Simulation summary

Task: estimate the optB88-vdW result for the yttrium platinum silicide Y<sub>2</sub>Pt<sub>3</sub>Si (R-3m, No. 166).
Answer: average DOS within approximately ±0.2 eV of the Fermi level 0.413 states/eV per atom

Q: What does r²SCAN+SOC give for the scandium silicide Sc<sub>2</sub>Si (Cmcm, No. 63)?
A: The average DOS within approximately ±0.2 eV of the Fermi level is 0.501 states/eV per atom.

Task: estimate the r2SCAN result for the La-Sc-Pd-Ga compound LaScPd<sub>2</sub>Ga<sub>2</sub> (P-3m1, No. 164).
Answer: average DOS within approximately ±0.2 eV of the Fermi level 0.677 states/eV per atom, ħω_p (directional average) 3.975 eV, ab-plane unscreened plasma frequency 4.018 eV, Drude plasma frequency for light polarized along c 3.889 eV, orientationally averaged ρλ figure of merit 14.68 10⁻¹⁶ Ω m² and ρλ perpendicular to the c-axis 15.95 10⁻¹⁶ Ω m²

Q: What does SOGGA give for the strontium magnesium zinc germanide SrMgZn<sub>2</sub>Ge<sub>2</sub> (P-3m1, No. 164) (-2.4% biaxial strain in the (0001) plane, other dimensions held)?
A: The average DOS within approximately ±0.2 eV of the Fermi level is 0.192 states/eV per atom, the energy relative to the unstrained structure is 13.54 meV per atom and the average in-plane normal stress (+ tensile, − compressive) is -4.886 GPa.

Q: What does optB88-vdW give for Si<sub>2</sub>CGe (P-4m2, No. 115) (-1.5% uniaxial strain along [100], other dimensions held)?
A: The average DOS within approximately ±0.2 eV of the Fermi level is 0.059 states/eV per atom.

Task: estimate the LAK result for the hafnium zirconium ruthenium antimonide HfZrRu<sub>2</sub>Sb<sub>2</sub> (P-4m2, No. 115) (+2.4% uniaxial strain along [110]).
Answer: average DOS within approximately ±0.2 eV of the Fermi level 1.282 states/eV per atom, energy relative to the unstrained structure 5.456 meV per atom and uniaxial stress (tension positive) 3.360 GPa

Q: What does PBEsol+D3(BJ) give for the copper silicide Cu<sub>7</sub>Si (Fm-3m, No. 225) (+1% uniaxial strain along [110])?
A: The average DOS within approximately ±0.2 eV of the Fermi level is 0.274 states/eV per atom.

Q: What does r2SCAN give for CaAlF6 (Fm-3m) (+0.75% uniaxial strain along [111])?
A: The average DOS within approximately ±0.2 eV of the Fermi level is 1.405 states/eV per atom, the energy relative to the unstrained structure is 0.058 meV per atom and the uniaxial stress (tension positive) is 0.147 GPa.

Q: What does r2SCAN give for the Nb-Ni compound NbNi<sub>2</sub> (Immm, No. 71) (+1.2% biaxial strain in the (001) plane)?
A: The average DOS within approximately ±0.2 eV of the Fermi level is 0.690 states/eV per atom, the mean Fermi velocity ⟨v<sub>F</sub>⟩ is 3.727 10⁵ m/s, the energy relative to the unstrained structure is 3.909 meV per atom and the average in-plane normal stress (+ tensile, − compressive) is 4.084 GPa.

Task: estimate the PBEsol result for VRuIrGa (F-43m).
Answer: average DOS within approximately ±0.2 eV of the Fermi level 1.006 states/eV per atom, mean Fermi velocity ⟨v<sub>F</sub>⟩ 1.609 10⁵ m/s, spin polarisation near the Fermi level 76.54 %, shear modulus (VRH average) 74.88 GPa, modulus of elasticity (Hill average) 205.1 GPa and elastic tensor component C<sub>11</sub> 318.1 GPa

Task: estimate the HSE06+D3(BJ) result for 1T-TaS<sub>2</sub> (+2.4% biaxial strain in the (0001) plane).
Answer: average DOS within approximately ±0.2 eV of the Fermi level 0.468 states/eV per atom, mean Fermi velocity ⟨v<sub>F</sub>⟩ 5.822 10⁵ m/s, energy relative to the unstrained structure 14.80 meV per atom and average in-plane normal stress (+ tensile, − compressive) 5.389 GPa

Q: What does rSCAN give for the hafnium molybdenum silicide Hf<sub>2</sub>MoSi<sub>6</sub> (C222, No. 21)?
A: The average DOS within approximately ±0.2 eV of the Fermi level is 0.226 states/eV per atom.

Task: estimate the LDA result for the barium lanthanum copper arsenide BaLaCu<sub>2</sub>As<sub>2</sub> (P-3m1, No. 164).
Answer: average DOS within approximately ±0.2 eV of the Fermi level 0.607 states/eV per atom

Task: estimate the rMS-RPBEl result for the gold arsenide AuAs (P-3m1, No. 164).
Answer: average DOS within approximately ±0.2 eV of the Fermi level 0.371 states/eV per atom

Task: estimate the r2SCAN result for Sc2AgSn (Fm-3m).
Answer: average DOS within approximately ±0.2 eV of the Fermi level 1.017 states/eV per atom, mean Fermi velocity ⟨v<sub>F</sub>⟩ 2.016 10⁵ m/s, ħω_p (directional average) 2.483 eV and orientationally averaged ρλ figure of merit 17.81 10⁻¹⁶ Ω m²

Task: estimate the MS-PBEl result for the Nb-Mo compound NbMo<sub>7</sub> (I4/mmm, No. 139).
Answer: average DOS within approximately ±0.2 eV of the Fermi level 0.545 states/eV per atom

Task: estimate the MS-PBEl result for γ''-NbNi<sub>3</sub> (I4/mmm, No. 139) (-1% uniaxial strain along [001]).
Answer: average DOS within approximately ±0.2 eV of the Fermi level 0.407 states/eV per atom, mean Fermi velocity ⟨v<sub>F</sub>⟩ 4.127 10⁵ m/s, energy relative to the unstrained structure 0.908 meV per atom and uniaxial stress (tension positive) -2.316 GPa

Task: estimate the r²SCAN+SOC result for Sc<sub>3</sub>GeTe<sub>2</sub> (P-3m1, No. 164).
Answer: average DOS within approximately ±0.2 eV of the Fermi level 0.426 states/eV per atom

Task: estimate the WC result for the Nb-Al compound NbAl<sub>2</sub> (P2/m, No. 10).
Answer: average DOS within approximately ±0.2 eV of the Fermi level 0.498 states/eV per atom

Task: estimate the HISS result for the Pt-Ag-Ga compound Pt<sub>2</sub>AgGa<sub>2</sub> (P-3m1, No. 164).
Answer: average DOS within approximately ±0.2 eV of the Fermi level 0.268 states/eV per atom

Task: estimate the optB88-vdW result for the Ba-Mg-Zn-Ga compound BaMgZn<sub>2</sub>Ga<sub>2</sub> (P-3m1, No. 164).
Answer: average DOS within approximately ±0.2 eV of the Fermi level 0.436 states/eV per atom

Q: What does r2SCAN give for Ir2TiGa (Fm-3m)?
A: The average DOS within approximately ±0.2 eV of the Fermi level is 1.235 states/eV per atom, the mean Fermi velocity ⟨v<sub>F</sub>⟩ is 1.936 10⁵ m/s, the ħω_p (directional average) is 3.358 eV and the orientationally averaged ρλ figure of merit is 10.00 10⁻¹⁶ Ω m².

Task: estimate the PBEsol result for the Nb-Ni compound Nb<sub>2</sub>Ni (Fmmm, No. 69).
Answer: average DOS within approximately ±0.2 eV of the Fermi level 0.813 states/eV per atom, mean Fermi velocity ⟨v<sub>F</sub>⟩ 4.551 10⁵ m/s, shear modulus (VRH average) 69.14 GPa, modulus of elasticity (Hill average) 185.9 GPa, Poisson's ratio (Hill) 0.344 and longitudinal wave speed c<sub>L</sub> in a polycrystal 5.692 km s⁻¹

Q: What does optB86b-vdW give for In<sub>2</sub>Al<sub>2</sub>PSb<sub>3</sub> (R3m, No. 160)?
A: The average DOS within approximately ±0.2 eV of the Fermi level is 0.049 states/eV per atom.